Formula & Symmetry & Case & experiment & Theory & Remark & Surface energy per unit area [J/m^2] \\
\hline
(01$\bar{1}$2) LiNbO3-type MgSnO$_{3}$ surface & - & - & - & r2SCAN & may be polar & 1.87 \\
(10$\bar{1}$) LiCr$_{3}$O(PO$_{4}$)$_{3}$ surface & P2$_{1}$/m, monoclinic & - & - & r2SCAN & - & 0.81 \\
(111) C15 ZrW$_{2}$ surface & - & - & - & r2SCAN & - & 3.25 \\
(10$\bar{1}$) MnAlB surface & C2/m, monoclinic & - & - & r2SCAN & - & 1.89 \\
(112) HfMnGe surface & Pnma, orthorhombic & - & - & r2SCAN & - & 1.78 \\
ZrWO4 & P2/c & (111) surface & - & r2SCAN & perhaps lowered by a distortion & 0.56 \\
(001) HfVSi surface & P4/nmm, tetragonal & - & - & r2SCAN & - & 2.44 \\
(0001) palmierite-type Ba$_{3}$Nb$_{2}$O$_{8}$ surface & - & - & - & r²SCAN+rVV10 & - & 0.86 \\
C6H5OF & P21 & (010) surface & - & r²SCAN+rVV10 & - & 0.17 \\
(321) Sc$_{4}$FeAl$_{3}$ surface & Im$\bar{3}$m, cubic & - & - & r2SCAN & - & 1.57 \\
(210) InP surface & - & - & InP (F-43m): surface energy 0.86 J/m² (single crystal, (110) face, indentation bend fracture) & r2SCAN & - & 0.93 \\
(111) TiV$_{5}$ surface & P$\bar{1}$, triclinic & - & - & PBEsol & - & 2.62 \\